Formula	Symmetry	Case	Method	Result
W8Cu3Bi4TlO32	P-1	(100)-oriented surface	r²SCAN	γ_surf 0.30 J/m^2
Ag8BiGa7O16	C2/m	-	r²SCANh	E_form -1.30 eV/atom
AlBeTa4	P4/mcc	-	r²SCAN+rVV10	magnetic moment 0.00 μB per atom
Ni31Si12	P321	interstitial Ne	r²SCAN	net spin moment change of the simulation cell after inserting one neon atom 0.00 μ_B
Cu8Ga7MoO16	P1	-	r²SCANh	E_form -1.32 eV/atom
Cr7FeMn16O32	P-1	-	HSE06	computed energy gap 2.73 eV
dizirconium silicide	I4/mcm	(312)-oriented surface	r²SCAN+rVV10	γ_surf 2.35 J/m^2
Ni15Mn4Zr	P4/mmm	-	r²SCAN	computed energy gap 0.00 eV
Be8MoMg7Si16P32	I-4	-	r²SCAN	theoretical density 2.47 g/cm3; E_compound − E_competing phases 89 meV/atom; atomization energy per atom 4.01 eV/atom
Na16Rb8Sb7PSe32	I-42m	-	HSEsol	magnetic moment 0.00 μB per atom
NpNi4Pt	F-43m	(100) surface	r²SCAN	γ_surf 2.00 J/m^2
ordered Mg0.125Zn0.875Ga2GeN4	I-42m	-	r²SCANh	computed band gap with SOC 2.94 eV; theoretical density 6.04 g/cm3; E_compound − E_competing phases 10 meV/atom